Computed values

compound, space group, system, functional, remark, result
ZrTiSe6, P-1, -, HSE06+D3, -, average distance d_avg from Ti to the 8 nearest atoms 2.664 Å
ordered Zr0.5Ti0.5Pd, "P4/mmm, No. 123", "(110) slab, 6.5 Å thin film", HSEsol, -, "near-Fermi-level density of states (DOS, window half-width ≈ 0.2 eV) 0.601 states/eV per atom"
MgBe2Zn2S5, "R3m, No. 160", "Al-on-Zn substitution (site 2 of 2), 1/6 substitution", r²SCAN, -, computed maximum gap around the Fermi energy 3.209 eV; computed HOMO-LUMO gap 0.000 eV
ordered SnS0.5Se1.5, "P3m1, No. 156", "neutral S vacancy (site 1 of 2), periodic cell with 36 atoms", RS-DDH, -, computed maximum gap around the Fermi energy 1.286 eV; computed HOMO-LUMO gap 1.286 eV
chalcopyrite-type CuPN2, -, "Ru-on-Cu substitution, doped with 25% ruthenium", PBEsol+SOC, -, total spin moment per cell 0.990 μB; maximum site-projected spin moment 0.689 μB; largest magnitude of the atomic orbital moment μ_L 0.049 μB
δ-Al3Ni2, "P-3m1, No. 164", "As-on-Ni substitution, 1/18 substitution", r²SCAN, -, energy of substitution 2.33 eV
Ba3SrRhAu, "Pmm2, No. 25", -, GGA-PBEsol, -, computed E_gap 0.00 eV
Cs4IrO4, "C2/m, No. 12", -, LDA, doubtful: the smearing may have much effect on the result, magnetic moment 0.27 μB per atom
AgSCO3F3, "R-3, No. 148", "2D slab, 2-layer slab", HSE06+D3(BJ), -, ionization potential 8.07 eV
InRhO3 perovskite, -, "(001) slab, 5.3 Å thin film", HSE, -, ionization potential 6.27 eV
VPt2S3Se3, "Cm, No. 8", "2D slab, 2-layer slab", HSE06+D3(BJ), -, computed E_gap 0.83 eV
Ba2TiSe4, "I4/mmm, No. 139", "(100) slab, 7.4 Å thin film", optB88-vdW, doubtful: the gap is so narrow that the bands may be crossed or inverted, computed direct band gap 0.345 eV